Computed values

formula & symmetry & case & functional & remark & result \\
\hline
Hf3ZrC2N2 & P4mm & - & DFT-r2SCAN & - & a-axis length 3.243 Å; lattice parameter c 9.222 Å \\
In2Ga5P2As5 & Cm & neutral In vacancy (next to 1 As and 3 P), 42-atom cell, from the pure elements & PBEsol+D3 & doubtful: it includes the strain energy of another functional's geometry & defect formation energy 4.01 eV \\
Ti2NbCo & - & (110) film, about 8 Å thick (on the ordered crystal's own axes) & DFT-PBEsol & - & a-axis length 4.245 Å; b 6.525 Å; mean distance to the closest neighbouring atom 2.515 Å; thickness excluding van der Waals radii 6.412 Å \\
La8SiSb5Bi2 & I-42d & widely separated impurity pair & SG4 & - & density of states within about 0.4 eV of the Fermi energy 0.514 states/eV per atom \\
In4GaB2As7 & Imm2 & point defect Hg_In (site 2 of 2), 1 of 8 replaced & DFT-HSE06 & - & calculated E_gap (HOMO-LUMO) 0.000 eV \\
HfTi2VN4 & P4mm & point defect Va_N^0 (next to 1 Hf, 1 Ti and 4 V), 32-atom supercell & PBEsol+DMFT & - & largest persistent d-electron local moment in the paramagnet 0.697 μB; largest instantaneous d-shell magnetic moment 1.952 μB \\
Eu2CN2Cl2 & C2/m & (100)-oriented surface, 9.4 Å thick layer & PBEsol+SOC & - & IP 1.66 eV \\
tetragonal copper cadmium germanium selenide & - & - & HSEsol & - & median optical transition energy 4.361 eV \\